Computed values

crystal & functional & remark & result \\
\hline
Y3Si5 in contact with SiGe(110) & r2SCAN with HSE06 band edges & - & barrier height ΦBn 0.85 eV; barrier height ΦBp 0.18 eV \\
BL MnBi2Se4 & r2SCAN+rVV10 & this method failed a lab check: work of separation & W_sep 0.294 J m-2 \\